DFT results

the reaction in which H₂O₂ in water oxidizes the germanium–sulfur bond of the GeS₂ model cluster GeH₂(OH)-SGeH₃ (3 additional explicit water molecules, 1 M etchant, stepwise oxidation) was studied in ωB97M-V/C-PCM//B3LYP-D4 (remark: this method missed its lab check; probably too high, as this functional overestimates saddles with a long O-O bond), where its Gibbs energy of the first transition state relative to the separated reactants (S-O forms and O-O breaks, 25 °C) equals 154.4 kJ/mol. H₃PO₄-mediated Si–N bond breaking with H₃O⁺ participation in the Si(OH)₃-NH₂ cluster model of SiN_x in aqueous media (3 additional explicit water molecules, 1 M preassociated etchant, associative pathway) was studied in PBE0-D3(BJ)/SMD//B3LYP-D4 (remark: this method missed its lab check), where its Gibbs energy of the first transition state relative to the separated reactants (Si-O forms, 25 °C) equals -5.9 kJ/mol, its Gibbs energy of the intermediate relative to the separated reactants (adduct, 25 °C) equals -35.8 kJ/mol and its Gibbs energy of the second transition state relative to the separated reactants (Si-N breaks and H transfer, 25 °C) equals -11.7 kJ/mol.